Computed values

compound, theory, result
"GaAs, doped with 10^19.6 cm⁻³ Mg, grown at 475 °C with anion share 0 and 10^−1 bar of hydrogen, annealed at 475 °C", our DFT code (r2SCAN), log10 p (cm^-3) 19.41; acceptor transition level relative to the VBM 0.0208 eV; log₁₀ of the charge carried by compensating defects in e per cm³ 18.68; dopant supersaturation 0.485 eV
"SnSe, doped with 10^19 cm⁻³ Ag, grown at 600 °C with anion share 1", our DFT code (r2SCAN), log10 p (cm^-3) 20.23; log₁₀ of the charge carried by compensating defects in e per cm³ 15.09; log₁₀(solubility/cm⁻³) 19.98; dopant supersaturation -0.186 eV
"Ge with 50% Si, doped with 10^20.11 cm⁻³ Ga, grown at 720 °C", VASP (PBEsol with hybrid band edges), log10 p (cm^-3) 20.11; acceptor transition level relative to the VBM 0.0256 eV; dopant supersaturation 0.0863 eV
"germanium–silicon with 35% silicon content, doped with gallium to 10^20.7 atoms/cm³ and tin to 10^20 atoms/cm³ and grown at 550 °C in a hydrogen ambient of 10^0 bar", our DFT code (r2SCAN), log10 p (cm^-3) 20.70